Computed values

At the HSE06 level, a Ge dangling bond (backed by two O and one Ge) near the interface of GeO2 on Ge(001) (model 2) (1.2 Å into the amorphous GeO2 from interface 1) (remark: one site in one model; this method missed its lab check) shows a +1/-1 trap level above the germanium valence band edge of 0.50 eV.
According to HISS, O at an interstitial site in amorphous In-Ga-Zn oxide (In:Ga:Zn = 2:3:1 at. ratio) (at a site where it rests at charge 0 as a peroxide ion, with O bonded to In at 2.12 Å, In at 2.19 Å, and O bonded to Ga at 2.00 Å, Ga at 2.03 Å) (remark: a learned potential made the glass; not checked against measurements, and a related check on crystals missed; a single hole may be bound too weakly; one site in one model) has a (0/-) level's depth below the conduction band minimum of 1.44 eV, a (-/2-) level's depth below the conduction band minimum of 2.00 eV, a (0/-) level relative to the valence band maximum of 2.21 eV and a (-/2-) level relative to the valence band maximum of 1.66 eV.
At the rev-vdW-DF2 level, the sublimation 1/2 Mo2O2Cl8(s) → MoCl4O(g) (molecular crystal, space group P-1, 1 formula unit per primitive cell) (remark: this method missed its lab check on differences between like compounds; probably too high, as the crystal has no thermal expansion or disorder) shows a S_gas − S_solid at 298 K and 1 bar of 186 J/(mol K).
According to PBEsol ΔSCF on r2SCAN+rVV10 geometries, a C atom (in C12H14Hf; bonded to 3 H and C; one of 2 alike) of the adsorbed product of the step O-Hf(MeCp)2(OMe)* + H → O-Hf(MeCp)2* + MeOH (earlier: Hf(MeCp)2Me(OMe) binds at O-H and loses Me as CH4) on α-cristobalite SiO2(101) with 4.9 single silanols per nm² (coverage 0.61 per nm²) (remark: not checked against measurements; the product may have lower forms) has a core-level C 1s binding-energy shift (relative to C bonded to 3 H and C in gaseous Hf(MeCp)2Me(OMe)) of -0.29 eV.
At the B3LYP-D4/C-PCM level, the third transition state in the aqueous oxidation of the Ge-Si bond of Ge(OSiH3)2(SiH3)-SiH3 (a cluster model of SiGe under its native oxide) by HO2⁻ (3 further explicit waters, etchant at 1 mol/L, multistep oxidation; at this point: Ge-O forms, O-O breaks and H transfer) shows a Ge–Si(leaving group) distance of 2.979 angstrom, an imaginary frequency magnitude of 266 1/cm, a Ge···O distance for the bond being formed of 2.555 angstrom and an attack angle relative to the bond to the leaving group of 35 deg.
According to scalar-relativistic Hartree-Fock, an isolated neutral H–Ba atom pair (lowest state found, head-on (180° c.m. scattering), c.m. energies) (remark: not checked against measurements) has a distance of closest approach at 1 eV of 1.555 angstrom, a distance of closest approach at 3 eV of 1.400 angstrom, a distance of closest approach at 10 eV of 1.131 angstrom, a distance of closest approach at 30 eV of 0.862 angstrom, a distance of closest approach at 100 eV of 0.590 angstrom and a distance of closest approach at 300 eV of 0.3763 angstrom.
At the r2SCAN on r2SCAN+rVV10 geometries level, a surface Ti atom (bonded to 6 O; 1.5 Å below the adsorbate-free surface's top heavy atom) beside the adsorbed product of the step O-H* + MoO2Cl2 → O-MoO2Cl* + HCl on hydroxylated anatase TiO₂ (001) facet with 4.7 singly coordinated OH groups per nm² (adsorbate coverage of 0.78 per nm²) (remark: the real surface's full reconstruction is left out; the product may have lower forms) shows a ground-state Bader charge of Ti of 2.32 e and a final-state partial charge on Ti from Bader analysis, including the charge of the core hole of 2.11 e.
According to r2SCAN, MgZn2-type Re₂Zr (r2SCAN-relaxed structure) has a mean Fermi velocity vF of 4.11 ×10⁵ m/s.
At the r2SCAN ΔSCF on r2SCAN+rVV10 geometries level, a Si atom (bonded to 2 H and 2 I) of intact adsorbed SiH2I2 on clean (100) surface of silicon with p(2×2) ordering of buckled dimers (adsorbate coverage of 0.85 per nm²) (remark: not checked against measurements; at best metastable, as a reacted form is lower; less sure, as electrons probably drifted into a level that the hole pulls down) shows a chemical shift of the silicon 2p3/2 binding energy relative to Si with 2 H and 2 I neighbours in SiH₂I₂ vapour of -1.11 eV and a Si 2p3/2 binding energy shift due to final-state effects (reference: Si attached to 2 H and 2 I in an isolated SiH₂I₂ molecule) of -1.98 eV.
At the r2SCAN-D4//PBE0-D3(BJ) level, the gas-phase reaction WI3 → WI2 + I shows a bond dissociation enthalpy at 298 K of 295.1 kJ/mol.
At the HSE06 on r2SCAN geometries level, an In atom (bonded to 5 O; 2.61 Å from the defect) at an O vacancy holding two H (charge +2; as one H on metal and a hydroxyl; the missing O was bonded to 3 In and 1 Ga; nearest metals Ga at 1.7 Å, In at 2.3 Å, In at 2.6 Å, In at 2.9 Å and In at 3.3 Å) in amorphous In-Ga-Zn oxide (In:Ga:Zn = 3:1:1) (remark: such values missed their lab check, which had only other elements; a learned potential made the glass) shows a ¹¹⁵In quadrupolar coupling constant C_Q of -308 MHz.
According to transition-state theory on RPBE//r2SCAN+rVV10, the etch step CH3F(g) → CH3 (on 2 Ni) + F (on 1 Si) (CH3F breaking its C-F bond) on NiSi (bare (010) surface, Pnma, b = shortest axis) (in-plane supercell area: 1.13 nm2) (remark: not checked against measurements; the surface is metastable, as it has a lower form) has a log10 of the rate per vacant site in s⁻¹ for barrier crossing from the gas phase, 1 Torr and 25 °C of -10.7, a log10 of the rate per vacant site in s⁻¹ for barrier crossing from the gas phase, 1 Torr and 250 °C of -4.9 and a log10 of the rate per vacant site in s⁻¹ for barrier crossing from the gas phase, 1 Torr and 600 °C of -1.6.
At the HSE06 + Boltzmann transport with a constant mean free path level, C15 NaPt2 [Fd-3m] (r2SCAN structure) (remark: not checked against measurements) shows a transverse orbital magnetoresistance Δρ/ρ at Bλ = 100 T nm (averaged over three axes) of 1.4 %, a transverse orbital magnetoresistance Δρ/ρ at Bλ = 1000 T nm (averaged over three axes) of 36 %, a relative resistivity change from orbital motion in a longitudinal magnetic field, averaged over three axes at Bℓ = 100 T nm of 0.69 % and a relative resistivity change from orbital motion in a longitudinal magnetic field, averaged over three axes at Bℓ = 1000 T nm of 13 %.
According to harmonic transition-state theory on RPBE//rev-vdW-DF2, the reaction C2* → 2 C* on Si-terminated NbSi2(10-12) (remark: the saddle has no imaginary mode on a rigid slab) has a log10(kf/s⁻¹) at 200 °C of -2.7, a log10(kf/s⁻¹) at 300 °C of 0.0, a log10(kf/s⁻¹) at 400 °C of 1.9 and a log₁₀(k_−1/s⁻¹), reverse step, per site with θ = 1 for each reacting adsorbate, T = 300 °C of 3.7.
According to rev-vdW-DF2, adsorbed CCHO on Mo(111) (remark: this method missed its lab check) has a formation energy relative to CH₄(g), H₂O(g) and H₂(g) of 1.00 eV.
At the HISS level, vacant O site in amorphous In–Ga oxide (In:Ga = 1:5) (site-averaged) (remark: a learned potential made the glass; not checked against measurements) shows a (2+/0) level's depth below the conduction band minimum of 0.55 eV, a +2/0 defect level depth below the conduction band edge (positive = below EC), after any hop to a lower-energy site in each charge state of 0.26 eV and a +2/0 transition level below the conduction band, with both charges kept at one site of 0.67 eV.
At the LAK on r2SCAN geometries level, an In atom (bonded to 6 O at 2.10 to 2.39 Å) in amorphous InGaZnO₄ (defect-free quenched configuration #2) (remark: such values missed their lab check, which had only other elements; a learned potential made the glass) shows a ¹¹⁵In quadrupolar coupling constant C_Q of -158 MHz.
According to PBE0-D3(BJ)//ωB97X-D3(BJ), the gas-phase dipolar dissociation GeCl₃(NiPr₂) + e⁻ → GeCl₃⁻ + NiPr₂⁺ (rearranged) + e⁻ (remark: not checked against measurements) has a thermodynamic energy threshold E_thr at 0 K of 4.30 eV.
According to PBEsol, Pd5HgP [P4/mmm] (r2SCAN structure) has a specific Sharvin conductance, (001) plane of 0.570 ×10¹⁵ S/m², a specific Sharvin conductance, (100) plane of 0.502 ×10¹⁵ S/m², a specific Sharvin conductance, (110) plane of 0.541 ×10¹⁵ S/m², a specific Sharvin conductance, (101) plane of 0.535 ×10¹⁵ S/m² and a specific Sharvin conductance, (111) plane of 0.540 ×10¹⁵ S/m².
According to r2SCAN ΔSCF, an O atom (neighbours Ga at 1.88 Å (which has 4 O), In at 2.12 Å (5 O), In at 2.27 Å (6 O), In at 2.51 Å (5 O); 2.84 Å from the defect) at an O vacancy holding one H (charge +1; as H on metal; the missing O was bonded to 3 In and 1 Ga; nearest metals In at 2.0 Å, Ga at 2.0 Å, In at 2.7 Å, In at 3.3 Å and Ga at 3.6 Å) in amorphous In-Ga-Zn oxide (In:Ga:Zn = 2:1:1) (remark: not checked against measurements; a learned potential made the glass; without the cell's charged background, about 0.2 eV higher per unit of positive charge) has an O 1s XPS binding energy shift vs. the mean over O atoms in the defect-free film of 0.54 eV.
According to HSE06, Al at an interstitial site in cristobalite-like germanium diselenide [I4̄2d] (remark: this charge state isn't settled) has a nearest-neighbor Al-Se distance (charge state -3) of 2.30 angstrom.
According to a collision-limit estimate on ωB97M(2)//PBE0-D3(BJ), the gas-phase reaction PH2(OiPr) → PH2 + OiPr (remark: not checked against measurements) has a log10 of an upper bound on the high-pressure rate constant in s⁻¹ at 200 °C of -19.0, a log10 of an upper bound on the high-pressure rate constant in s⁻¹ at 300 °C of -12.4 and a log10 of an upper bound on the high-pressure rate constant in s⁻¹ at 400 °C of -7.8.
At the PBEsol level, the band of the bend of H bonded to two Si (the lower in wavenumber of 2 such; one mode per cell) at the reacting site after the step H* + H* → H2(g) (with both atoms from the first of two neighbouring top atoms that aren't dimerised (SiH-H and SiH-H); each site atom also has an outer H) on H-covered Ge(001)-2×1, with its top layer of Si (slab model with a cell area of 2.6 nm²) (remark: not checked against measurements; the product may have lower forms) shows an out-of-plane IR intensity per cell of 0.0 km/mol.
According to RPBE//r2SCAN+rVV10, the reaction HF(g) → F(surface) + 1/2 H2(g) on initially bare CoSi2(111), ending in a Si-Co-Si trilayer, after adsorbing 24.6 F per nm² (in-plane supercell area: 1.10 nm2) (remark: not checked against measurements; a rebuilt layer, which a real surface needn't reach) has an integral reaction energy at this coverage, averaged from zero coverage of -0.79 eV.
At the HSE06 on r2SCAN+rVV10 geometries level, ilmenite-type PbSnO3 (stress-free) (remark: not checked against measurements; the ilmenite-type cell's phonons weren't tested) shows a total energy referenced to the perovskite polymorph of -355.8 meV per formula unit.
According to r2SCAN, fcc Ir [111]-tilt asymmetric GB (9̄ 16 7̄)/(1̄ 1 0) (25.9°) (remark: not checked against measurements) has a GB energy of 1.97 J/m2.
According to HSE06 ΔSCF on r2SCAN+rVV10 geometries, an S atom (bonded to 2 H, and to Si of the surface) of intact adsorbed H2S on adsorbate-free β-Si₃N₄(0001) (adsorbate coverage of 0.67 per nm²) (remark: not checked against measurements; the surface is metastable, as it has a lower form; at best metastable, as a reacted form is lower) has a S 2p3/2 chemical shift referenced to the sulfur atom bonded to 2 H in the free H₂S molecule of 0.80 eV.
According to CCSD(T)//ωB97X-D3(BJ), the gas-phase ion-pair formation e⁻ + InH2(NEtMe) → InH2⁻ + NEtMe⁺ (rearranged) + e⁻ (remark: not checked against measurements) has a thermodynamic energy threshold E_thr at 0 K of 6.60 eV.
According to ωB97M-V/C-PCM//B3LYP-D4, the aqueous reaction HF + SiCl(OSiH3)3 → SiFCl(OSiH3)2 + SiH3(OH) (undissociated molecules at 1 mol/L in pure water, no explicit solvent) (remark: checked against only a few measurements) has a change in Gibbs energy on reaction at 25 °C of -16.5 kJ/mol.
At the r2SCAN level, a free-standing 0.85 nm diameter [2-1-10] nanowire of WC [P-6m2] (16 atoms per repeat, as W8C8) (remark: magnetic here, unlike the bulk, perhaps spuriously) shows a mean relative bond-length change Δd/d0 on relaxing the ideal bulk-truncated structure of -3.3 % and a largest center-to-center distance between atoms across the nanowire of 7.9 angstrom.
According to HSE06-D3(BJ)//r2SCAN+rVV10, the reaction O-H* + HfCl4 → O-HfCl3* + HCl at a full inhibitor layer of (dimethylamino)trimethylsilane (bound by SiMe3(NMe2) + H* → SiC3H9* + C2H7N; 3.9 per nm²) on amorphous Ta₂O₅ with 4.7 OH/nm² (1.27 nm² periodic slab model) (remark: not checked against measurements; a higher saddle may lie on the way; an unconfirmed saddle; one patch of a glass that a learned potential made; the slab has a lower form) has a TS energy relative to separated reactants of 2.44 eV, an Ea from the adsorbed state of 3.01 eV and a change in transition-state energy on inhibition, inhibited minus uninhibited, most favourable site on each surface of 4.00 eV.
At the optB88-vdW//rev-vdW-DF2 level, CH₂CHCCH* → CH₂CHCC* + H* on Al/Rh-terminated RhAl(110) (remark: not checked against measurements) shows a reaction energy for separately adsorbed reactants and products of 0.33 eV.